baddeleyite-type hafnium oxide, iridium interstitial, net spin 2 μB at charge +5 and 1 μB at charge +4 | HSE06 (remark: an unsure charge correction; such values missed their lab check) | luminescence band width at 0 K for capture of an electron by the defect with charge +5: 0.49 eV